First-principles data

tetragonal CsBr₂F (P4/mmm, no. 123) / r2SCAN+rVV10 (remark: has imaginary modes; without LO-TO splitting) / top zone-centre optical mode 280 cm⁻¹